First-principles data

| Formula | Space group | Functional | Result |
|---|---|---|---|
| CuTa2O6 | Immm | r²SCAN+U | energy above the convex hull 18 meV per atom; mass per unit volume 8.13 g cm⁻³; formation energy per atom including spin-orbit coupling -2.652 eV per atom |
| Ga₄Cu₃RuLa₂ | P4̄m2, no. 115 | r²SCAN | N(E_F) 0.51 per eV per atom |
| Cu₆PtRh | P4/mmm, no. 123 | r²SCAN | E_form -0.06 eV per atom |
| CuCo2(AsO4)2 | P-1 | r²SCAN+U | mean atomic volume 12.0 Å³/atom |
| Ga₉InY₂ | P4/mmm, no. 123 | r²SCAN | unscreened plasma energy of the conduction electrons 5.91 eV; minimum unscreened ħω_p over polarizations 5.28 eV; position of the lowest plasmon resonance 13.72 eV; plasmonic quality factor −ε_1/ε_2 at 633 nm 1.1; solar absorptance of an opaque sample 19 %; T_vis of a 10 nm film 11 % |
| Pd₉Zr₂Y | P4/mmm, no. 123 | r²SCAN | absorption cross section per unit volume of a small sphere in water from 400 to 700 nm 7.8 μm²/μm³; absorption cross section per unit volume of a small sphere in water from 700 to 1350 nm 1.3 μm²/μm³ |
| GaNi | C2/m, no. 12 | r²SCAN | average Bader volume per Ni atom 12.2 Å³; average Bader volume per Ga atom 13.3 Å³ |
| Ru₆HfCaB₄ | Pmmm, no. 47 | r²SCAN | D(E_F) with spin-orbit interaction 0.58 per eV per atom; E_coh (SOC) 6.20 eV per atom |